First-principles data

the aqueous reaction between HF and AlF<sub>2</sub>(H<sub>2</sub>O)<sub>3</sub>-F that breaks the Al–F bond (microsolvated by 3 extra waters, 1 mol/L etchant, metal binds the entering ligand first) was studied in PBE0-D3(BJ)/SMD//B3LYP-D4 (remark: this method missed its lab check), where its reactant-complex free energy at 25 °C, referenced to the free reactants equals -7.4 kJ/mol, its ΔG<sub>TS1</sub> referenced to the separate reactants (Al–F bond making and H transfer, T = 25 °C) equals 16.5 kJ/mol, its intermediate free energy referenced to the free reactants (bond not yet broken, entering group other than water bonded to the metal, 25 °C) equals -20.6 kJ/mol, its ΔG(separated reactants → TS2) for Al–F bond cleavage with transfer of hydrogen at 25 °C equals 16.2 kJ/mol and its relative Gibbs energy of the post-reaction complex (25 °C, separated reactants as zero) equals -6.5 kJ/mol.